First-principles data

compound	system	functional	remark	NQCC C_Q for ¹⁷O [MHz]
low-density amorphous structure of InGaZnO4 at 5.24 grams per cubic centimetre	O atom (bonded to 1 In, 2 Ga and 1 Zn; 3.30 Å from the defect) at an O vacancy holding one H (charge -1; as H on metal; the missing O was bonded to 2 In and 2 Zn; nearest metals In at 1.5 Å, In at 2.1 Å, Zn at 2.5 Å, Zn at 2.6 Å and Ga at 3.9 Å)	LAK on r2SCAN geometries	such values missed their lab check; a learned potential made the glass; metals trap two of the electrons, and in HSE06 such forms are almost never as stable as charge +1	1.24